Simulation summary

Q: What does DFT-r2SCAN give for a (110)-oriented surface of SrSn2Te3 in #26 (12.1 Å thick film)?
A: The IP is 4.59 eV.

Task: estimate the PET-MAD-S 1.6 (machine-learned potential) result for Pd3AuCu2Sn8 in #6.
Answer: aggregate shear-wave velocity V_S 1.705 km/s and θ_D^el 206.1 K

Task: estimate the DFT-HSE06 result for N substituting for C (next to 3 Nb and 1 Si) in ZrNb2Si2C5 in P3m1 (1 in 20).
Answer: DOS within ~0.4 eV of E_F 0.231 states/eV per atom

Task: estimate the r²SCAN+D3(BJ)-ATM result for a (11-20)-oriented surface of BaZn2Sb2 in #164 (6.8 Å thick film).
Answer: IP 3.58 eV

Task: estimate the SOGGA result for CaMg11Pd in #12.
Answer: formation energy from the elements -0.12 eV/atom

Task: estimate the DFT-r2SCAN result for SrMg5Ni2 in #12.
Answer: calculated band-gap energy 0.00 eV

Task: estimate the DFT-r2SCAN result for ordered ZnS0.25Se0.5Te0.25 in #38.
Answer: lattice constant a 4.042 Å, b 8.087 Å and unit cell dimension c 11.42 Å

Task: estimate the DFT-PBEsol result for a (010) film of Fe5Ni (about 15 Å thick ({110} on the underlying cubic axes)) (remark: not the ground state; doubtful).
Answer: lattice constant a 4.180 Å, b 4.189 Å, average nearest-neighbor distance 2.405 Å and thickness excluding van der Waals radii 13.43 Å

Q: What does DFT-r2SCAN give for NbCrMo in #74?
A: The formation energy from the elements is 0.15 eV/atom.

Q: What does AM05 give for Nb substituting for Mo (site 1 of 3) in WMo7 in R-3m (1 in 28)?
A: The DOS within ~0.4 eV of E_F is 0.631 states/eV per atom.

Q: What does DFT-r2SCAN give for a neutral N interstitial in Y2Nb2C3 in P-1 (35-atom cell)?
A: The DOS within ~0.4 eV of E_F is 0.389 states/eV per atom.

Task: estimate the optB88-vdW result for a (110)-oriented surface of inverse Heusler Fe2CoAl (8.0 Å thick film).
Answer: workfunction 4.67 eV

Task: estimate the PET-OMat-S (machine-learned potential) result for Mn3Fe6Co4Ni2 in #2.
Answer: aggregate shear-wave velocity V_S 3.167 km/s and θ_D^el 464.4 K

Task: estimate the DFT-r2SCAN result for La3Rh2AgIn3 in P-62m.
Answer: DOS within ~0.2 eV of E_F 0.699 states/eV per atom

Q: What does DFT-r2SCAN give for Zn substituting for Cu in GdCuO3 in R-3c (1 in 8) (remark: doubtful)?
A: The largest single-site spin moment (m_max) is 6.924 μB.

Q: What does DFT-r2SCAN give for a Li_Cd center in tetragonal Cu2CdGeSe4 (1 in every 4 substituted)?
A: The energy of substitution is -0.86 eV.